compound, space group, system, method, remark, result
AgF₂H, P6₃/mmc, -, DFT-PBEsol, -, shear modulus (Hill average) 2.56 GPa; Young's modulus (Hill average) 7.54 GPa; elastic constant C11 45.75 GPa; elastic constant C12 42.97 GPa; elastic constant C13 49.61 GPa
HfSi, Fm-3m, -, DFT-PBEsol, -, density of states within about 0.2 eV of the Fermi level 0.275 states/eV per atom; mean Fermi velocity 4.466 10⁵ m/s; shear modulus (Hill average) 46.59 GPa; Young's modulus (Hill average) 124.6 GPa; elastic constant C11 306.2 GPa; elastic constant C12 38.62 GPa
Sr-Al-Pt-Pb compound SrAl₂PtPb, I4mm, -, DFT-PBEsol, -, calculated band gap 0.00 eV
CsAg₂I₃ (cesium silver iodide), Immm, -, DFT (r2SCAN), -, mean electron effective mass 0.27 electron masses
In₃BP₄, P-4m2, -, DFT-PBEsol, -, shear modulus (Hill average) 36.70 GPa; Young's modulus (Hill average) 95.44 GPa; elastic constant C11 129.4 GPa; elastic constant C12 39.23 GPa; elastic constant C13 62.32 GPa
Fe-Rh-Al compound FeRhAl₂, P4/mmm, -, MACE-MPA-0 (machine-learned potential), -, lowest optical phonon at the zone centre (negative if imaginary) 152.0 cm⁻¹
chalcopyrite SnMgSb₂, -, -, DFT-PBEsol, -, mean electron effective mass 0.04 electron masses
ordered ZnS₀.₅Te₀.₅, R3m, -, M06-SX, -, calculated smallest direct gap 1.313 eV
ScSeF, C2/m, +1.5% biaxial strain in the (001) plane, HSE06+D3, without LO-TO splitting, highest zone-center phonon frequency 377 cm⁻¹
Ca-Ti-Ir compound CaTi₂Ir₂, I4/mmm, -, MACE-MPA-0 (machine-learned potential), without LO-TO splitting, highest zone-center phonon frequency 254 cm⁻¹
InGaAl₂O₆ (indium gallium aluminum oxide), R-3, [0001] axis strained uniaxially by -0.5%, DFT (r2SCAN), -, volume 10.5 Å³ per atom
V₃ReW₂P₆ (vanadium rhenium tungsten phosphide), P-31m, -, RPA@r²SCAN, -, formation energy -0.60 eV per atom
Zr₄AsN₂S, P-6m2, -, DFT-PBEsol, -, volume 15.0 Å³ per atom
ordered ZnS₀.₆Te₀.₄, I-4m2, -, PET-MAD-S 1.6 (machine-learned potential), -, formation energy -0.80 eV per atom
Ti₄Se₅ (titanium selenide), I4/m, -, DFT-PBEsol, -, bulk modulus 94 GPa
W-Pt-Ni compound WPt₂Ni, I-4m2, -, DFT (LDA), -, volume 13.7 Å³ per atom